Simulation summary

Cl₂ adsorbate on a clean wurtzite ZnO(10-10) slab (coverage 0.75 per nm², intact) was studied in r2SCAN+rVV10 (remark: at best metastable, as a reacted form is lower in r2SCAN+rVV10), where its shortest adsorbate–surface Cl–Zn distance equals 2.51 Å and its largest change in Cl-Cl bond length on adsorption equals 0.126 Å.